HF adsorbed on the chlorine-terminated Si0.5Ge0.5(100) surface with a (2×1) dimer reconstruction and a single Cl on each dimer atom (coverage 0.82 per nm², intact) was studied in RPA@PBEsol//r2SCAN+rVV10 (remark: not checked against measurements; one random arrangement of the alloy), where its adsorbate binding energy Eb (more negative = stronger binding) equals -0.21 eV.
Within RPBE-D3//r2SCAN+rVV10, HCOOH adsorbed on the clean AlN(10-10) surface (coverage 1.08 per nm², intact) (remark: not checked against measurements; at best metastable, as a reacted form is lower in r2SCAN+rVV10) is found to have an adsorbate binding energy Eb (more negative = stronger binding) of -2.06 eV.
NO adsorbed on Si-terminated IrSi(011) (axes b < a < c) was studied in RPBE//rev-vdW-DF2 (remark: the same calculation in rev-vdW-DF2 missed its lab check), where its adsorption energy ΔE_ads (exothermic negative) equals -0.94 eV and its formation energy referenced to gas-phase NH3, H2O and H2 equals 3.15 eV.
H2 adsorbed on monolayer WSe2 (freestanding) (coverage 0.66 per nm², intact) was studied in rev-vdW-DF2//r2SCAN+rVV10 (remark: not checked against measurements), where its adsorbate binding energy Eb (more negative = stronger binding) equals -0.04 eV.
H2O on the fluorinated (111) surface of bixbyite In2O3 carrying 3.4 bridging F atoms per nm² (coverage 0.56 per nm², intact) was studied in rev-vdW-DF2//r2SCAN+rVV10 (remark: not checked against measurements), where its adsorbate binding energy Eb (more negative = stronger binding) equals -1.05 eV.
N2 adsorbed on hydroxylated α-cristobalite SiO2(101) with 4.9 single Si–OH groups per nm² (coverage 0.61 per nm², intact) was studied in RPBE-D3//r2SCAN+rVV10 (remark: the same calculation in r2SCAN+rVV10 missed its lab check), where its adsorbate binding energy Eb (more negative = stronger binding) equals -0.14 eV.
Within RPBE-D3//r2SCAN+rVV10, SiMe3F adsorbed on hydroxylated α-Al2O3(0001), with 15.3 bridging OH per nm² (coverage 0.73 per nm², intact) (remark: not checked against measurements) is found to have an adsorbate binding energy Eb (more negative = stronger binding) of -0.54 eV.
Within optB88-vdW//rev-vdW-DF2, the CH3CH2CH3 adsorbate on the N/Ti-terminated TiN(100) facet (remark: the same calculation in rev-vdW-DF2 missed its lab check) is found to have an adsorption energy ΔE_ads (exothermic negative) of -0.45 eV and a formation energy referenced to gas-phase CH4 and H2 of 0.88 eV.
SiH2Cl2 adsorbed on Ge(100)-(2×1) with one OH and one H per dimer, all OH on the same side of the row (coverage 0.78 per nm², intact) was studied in rev-vdW-DF2//r2SCAN+rVV10 (remark: not checked against measurements; at best metastable, as a reacted form is lower in r2SCAN+rVV10), where its adsorbate binding energy Eb (more negative = stronger binding) equals -0.52 eV.
Within rev-vdW-DF2, aniline adsorbed on Ir(111), with a quarter layer of O in fcc hollows (2×2) (coverage 0.98 per nm², intact) (remark: not checked against measurements; a bond of the surface opens) is found to have an adsorbate binding energy Eb (more negative = stronger binding) of -1.77 eV.
HCOOH adsorbed on monolayer MoS2 (freestanding) (coverage 0.72 per nm², intact) was studied in HSE06-D3//r2SCAN+rVV10 (remark: not checked against measurements), where its adsorbate binding energy Eb (more negative = stronger binding) equals -0.29 eV.
imidazole adsorbed on bare Ru(0001) (coverage 0.99 per nm², intact) was studied in rev-vdW-DF2 (remark: the same calculation in r2SCAN+rVV10 missed its lab check), where its adsorbate binding energy Eb (more negative = stronger binding) equals -1.75 eV.